{"formula": "Sr2HfTiO6", "sg": "P4/mmm", "case": "at 6 GPa", "xc": "SevenNet-l3i5 (machine-learned potential)", "volume per atom [A^3/atom]": 12.8}
{"formula": "Ti2NbN3", "sg": "P-3m1", "case": "+2.4% biaxial strain in the (0001) plane", "xc": "SevenNet-0 (machine-learned potential)", "volume per atom [A^3/atom]": 10.3}